Simulation summary

Task: estimate the HSE06 result for a (010)-oriented surface of FePd2Ni6 (C2/m, monoclinic) (film 7.1 angstroms in thickness).
Answer: calculated band gap 0.00 eV

Task: estimate the vdW-DF2 result for Al2B2PSb3 (P1, triclinic).
Answer: calculated band gap 0.21 eV